Calculated properties

VSnS4 (Cmmm, #65) (external pressure of 1.5 GPa) was studied in PET-OMat-S (machine-learned potential), where its cell volume per atom equals 20.6 Å³ per atom.
HfZr2SnO8 (Amm2) (+1% biaxial strain in the (010) plane, other dimensions held) was studied in DFT-PBE, where its average distance from each atom to its closest neighbor equals 2.061 angstrom, its minimum first-shell coordination distance d_min of Sn equals 2.050 angstrom and its largest Sn–ligand distance in the first coordination shell equals 2.096 angstrom.
ordered InP0.5As0.5 (P-4m2, #115) (uniaxially strained by +2% along [001], zero transverse strain) was studied in GFN1-xTB (tight binding), where its ΔE vs. the undeformed cell equals 2.593 meV atom⁻¹ and its axial stress under uniaxial loading (tensile positive) equals 1.508 GPa.
Na2Ag3Cl5 (C2/m) (-3% biaxial strain in the (100) plane) was studied in SevenNet-l3i5 (machine-learned potential), where its cell volume per atom equals 22.1 Å³ per atom.
InAl5P6 (Pmm2, #25) was studied in GFN1-xTB (tight binding), where its softest optical mode frequency at q = 0 (negative if unstable) equals 58.36 cm⁻¹.
Cu2AuIn2 (P3m1) was studied in PET-OMat-S (machine-learned potential), where its formation energy per atom equals -0.07 eV per atom.
GaAlSb2 (P3m1) was studied in DFT-PBE, where its stiffness matrix element C44 equals 22.38 GPa, its ν_H equals 0.250, its H_V (empirical estimate) equals 4.228 GPa, its polycrystalline longitudinal sound velocity equals 4.243 km/s, its transverse acoustic velocity v_T in polycrystalline form equals 2.450 km/s and its Debye characteristic temperature from elastic data equals 259.8 K. In experiments on Al0.5Ga0.5Sb (alloy, F-43m), the Knoop hardness is 335 kgf/mm² (polycrystal).
SnO2 (P42/mnm) (on the lattice of PbO2) was studied in DFT-PBE, where its average distance from each atom to its closest neighbor equals 2.192 angstrom and its average nearest-neighbor distance at the 6-coordinate Sn site equals 2.208 angstrom.
Within PBE+D3(BJ), ordered In0.5Ga0.5S0.5Se0.5 (P-3m1, #164) is found to have a lattice constant a of 3.799 angstrom, a lattice constant c of 16.15 angstrom, a ρ_calc of 4.862 g/cm³ and an average distance from each atom to its closest neighbor of 2.510 angstrom.
RuCoB (Fmmm) (on the lattice of FeCoB) was studied in DFT-PBE, where its net magnetic moment μ equals 0.40 μ_B/atom.
TaVS5 (Pm, #6) (external pressure of 1 GPa) was studied in DFT-PBEsol, where its net magnetic moment μ equals 0.00 μ_B/atom.
Within rev-vdW-DF2, HfNbVSi6 (P2, #3) is found to have a formation energy per atom of -0.44 eV per atom.
Within PET-OMat-S (machine-learned potential), a freestanding sheet of PtSe2 (under an in-plane biaxial strain of -0.75%) is found to have a ΔE vs. the undeformed cell of 1.192 meV atom⁻¹ and a mean in-plane 2D stress (positive = tensile) of -0.632 N/m.
Within DFT-PBE, In2GaAl3As6 (Cm, #8) (-1% isotropic strain within the (010) plane) is found to have a cell volume per atom of 25.1 Å³ per atom.
Y2AlN3 (Immm, #71) was studied in TASK, where its computed smallest direct gap equals 2.133 eV.
Li3PS2Se2 (Fmm2) (-4.5% uniaxial strain along [001]) was studied in DFT-PBE, where its CBM effective mass equals 0.60 mₑ.